## regular C-C bond with added H near the interface of SiO2 on the polar faces of 4H-SiC (model 4), 1.1 Å into the 4H-SiC from interface 1, the Si face, (0001), of 4H-SiC against SiO2
DFT-HSE06 results
remark: one site in one model; shallow levels aren't counted; the passivant doesn't stay bonded at the defect; the defect moves or rebonds away from this site
thermodynamically stable charge state with EF at the 4H-SiC valence band maximum: 1 e
stable charge state for EF at the 4H-SiC conduction band minimum: -1 e